| Crystal | Symmetry | Method | Result |
|---|---|---|---|
| AlTi4S8 | F-43m | r2SCAN meta-GGA | net magnetization 0.00 μ_B/atom |
| ordered Na0.5Li0.5PO3 | C2/c | r2SCAN meta-GGA | m_e* (2° from [001]) 0.47 m0; electron effective mass m_e* along the b direction 0.54 m0; effective mass of conduction electrons along a direction inclined 2° to the reciprocal lattice vector a* 0.67 m0 |
| Li2CuNiF6 | P21/c | r²SCAN+U shifted to the HSE06 gap | direct absorption onset at α = 1 μm⁻¹ 4.58 eV; calculated absorption onset relative to the band gap 0.04 eV; direct absorption onset at α = 10 μm⁻¹ 6.07 eV; optical absorption coefficient for vertical transitions at a wavelength of 589 nm 0.00 per μm; ideal PCE at 0.5 μm absorber thickness (direct transitions only) 0.0 % |
| V6RhAu | Pm-3 | r2SCAN meta-GGA | plasma frequency 2.48 eV; Fermi velocity v_F (rms) 1.73 ×10⁵ m/s; ρλ 15.4 ×10⁻¹⁶ Ω m² |
| KTb(SeO4)2 | P-3 | r2SCAN meta-GGA | NN Se–O separation 1.61 Å; NN Tb–O separation 2.25 Å; NN K–O separation 3.05 Å |
| TlNi2Se2 | I4/mmm | r2SCAN meta-GGA | CIE L* 67; a* (CIELAB colour) -10; CIELAB b* (+ yellow, − blue) 1; C* (CIELAB color) 10 |
| ordered Ba0.75Ca0.25S | Cmmm | r²SCAN+rVV10 | electron effective mass m_e* along the b direction 0.39 m0; conduction-band effective mass along c 0.54 m0; electron effective mass along a 0.55 m0 |
| Ca(N3)2·2H2O | P21/c | r²SCAN+rVV10 | m*_DOS,h 6.8 m0; effective density of states at the valence band edge at 300 K 4.4e+20 per cm³; VB1–VB2 splitting 0.00 eV |